Computed values

orthorhombic Pd3Ag4(100) surface (space group #71), 5.6 Å film
functional: r²SCAN+D3(BJ)-ATM
electron work function: 4.5 eV